the reaction EtCpH* → (EtCp)* + H* on Ir(211), EtCpH: 1-ethylcyclopentadiene by harmonic transition-state theory on r2SCAN+rVV10//rev-vdW-DF2 (remark: the same calculation in rev-vdW-DF2 missed its lab check on barriers) → log10(k_f/s⁻¹) at 200 °C 6.9, log10(k_f/s⁻¹) at 300 °C 8.0, log10(k_f/s⁻¹) at 400 °C 8.8, log10 of the reverse rate constant in s⁻¹ at 300 °C, per site at unit coverages 3.4, log₁₀ of the surface reaction probability per collision from the gas phase at 300 °C 0.0
surface reaction CH2CHC(O)CHCHC(ads) + O(ads) → CH2CHC(O)CHCC(ads) + OH(ads) on Rh(211) by harmonic transition-state theory on RPBE//rev-vdW-DF2 → 200 °C forward rate constant per site at unit coverages, log10(k/s⁻¹) -0.6, 300 °C forward rate constant per site at unit coverages, log10(k/s⁻¹) 1.8, 400 °C forward rate constant per site at unit coverages, log10(k/s⁻¹) 3.5, log10 of the reverse rate constant in s⁻¹ at 300 °C, per site at unit coverages 1.0